Simulation summary

Compound; System; Theory; Remark; Result
amorphous SiO2; one H2O molecule, at one cell's bottleneck, centred 2.48 Å from the nearest atom of the undisturbed glass, closest contact H to O 1.86 Å; r²SCAN on r²SCAN+rVV10 geometries; "the same calculation in r2SCAN+rVV10 missed its lab check on average over such films; a learned potential made the glass; the gas only turns or shifts at the saddle; the barrier is only a lower bound for its path; one of the path's saddles is unconfirmed, so the barrier may be too low; the top is approximate, as no saddle converged"; "overall permeation barrier along the optimal minimum-energy path (MEP) through the glass, referenced to the isolated gas species -0.05 eV; activation energy for diffusion, from the most stable site to the top of the easiest path through the glass 0.28 eV"
organosilicate glass (SiCOH) with two methyl groups to three Si (modelled as Si27C18O45H54); one Ar atom, at one cell's bottleneck, centred 1.14 Å from the nearest atom of the undisturbed glass, closest contact Ar to H 2.66 Å; r²SCAN on r²SCAN+rVV10 geometries; "not checked against measurements; the glass is a bond-switching model"; "overall permeation barrier along the optimal minimum-energy path (MEP) through the glass, referenced to the isolated gas species 0.86 eV; activation energy for diffusion, from the most stable site to the top of the easiest path through the glass 0.85 eV"
borophosphosilicate glass (BPSG) with 3 B and 2 P atoms per 14 Si atoms (Si₂₈B₆P₄O₇₅ cell); one Ar atom, at one cell's bottleneck, in a ring of 5 Si, 3 B, 2 P and 10 O atoms, centred 1.95 Å from the nearest atom of the undisturbed glass, closest contact Ar to B 2.56 Å; r²SCAN on r²SCAN+rVV10 geometries; "not checked against measurements; the glass is a bond-switching model"; "overall permeation barrier along the optimal minimum-energy path (MEP) through the glass, referenced to the isolated gas species 1.39 eV; activation energy for diffusion, from the most stable site to the top of the easiest path through the glass 1.41 eV"
Si₃N₄ (amorphous); one Ne atom, bottleneck of one cell, ring = 5 Si + 5 N, d(bottleneck center–nearest atom) = 1.18 Å in the unperturbed host, guest–host d_min = 2.20 Å for Ne···N; r²SCAN on r²SCAN+rVV10 geometries; "not checked against measurements; a learned potential made the glass; bonds of the glass change"; "overall permeation barrier along the optimal minimum-energy path (MEP) through the glass, referenced to the isolated gas species 4.52 eV; activation energy for diffusion, from the most stable site to the top of the easiest path through the glass 4.12 eV"
BSG oxide with a 4:15 B-to-Si atomic ratio (simulation cell Si₃₀B₈O₇₂); one Ar atom, passing through a ring of 8 Si, 3 B and 11 O at one periodic cell's bottleneck, centred 1.92 Å from the nearest atom of the undisturbed structure, closest contact 2.67 Å between Ar of the gas and O of the glass; r²SCAN on r²SCAN+rVV10 geometries; "not checked against measurements; the glass is a bond-switching model"; "overall permeation barrier along the optimal minimum-energy path (MEP) through the glass, referenced to the isolated gas species 1.12 eV; activation energy for diffusion, from the most stable site to the top of the easiest path through the glass 1.16 eV"
HfSiO₄ (amorphous); one Ar atom, passing through a ring of 3 Hf, 2 Si and 5 O at one periodic cell's bottleneck, centred 2.04 Å from the nearest atom of the undisturbed structure, closest contact 2.58 Å between Ar of the gas and O of the glass; r²SCAN+rVV10; "not checked against measurements; a learned potential made the glass"; "overall permeation barrier along the optimal minimum-energy path (MEP) through the glass, referenced to the isolated gas species 2.22 eV; activation energy for diffusion, from the most stable site to the top of the easiest path through the glass 2.25 eV; zero-point energy correction to the permeation barrier 0.03 eV"
Si₄₆N₃₂C₂₆H₂₈ model of a-SiCN:H at 21 at% H; one CO molecule, at the diffusion bottleneck of one supercell, ring containing 11 Si, 7 C and 4 N, centred 1.87 Å from the nearest atom of the undistorted network, closest approach O···H 2.07 Å; r²SCAN+rVV10; "not checked against measurements; the glass is a bond-switching model; for the intact gas, which may also react with the glass"; "overall permeation barrier along the optimal minimum-energy path (MEP) through the glass, referenced to the isolated gas species 0.49 eV; zero-point energy correction to the permeation barrier 0.04 eV"
carbon-doped oxide (SiCOH) with one CH3 per Si (amorphous Si₂₂C₂₂O₃₃H₆₆ model); one H2O molecule, bottleneck geometry for a single cell: centre to nearest atom of the empty glass 1.62 Å, shortest guest–glass separation H···O 1.94 Å; r²SCAN+rVV10; "not checked against measurements; the glass is a bond-switching model"; "overall permeation barrier along the optimal minimum-energy path (MEP) through the glass, referenced to the isolated gas species -0.16 eV; activation energy for diffusion, from the most stable site to the top of the easiest path through the glass 0.41 eV; zero-point energy correction to the permeation barrier 0.08 eV"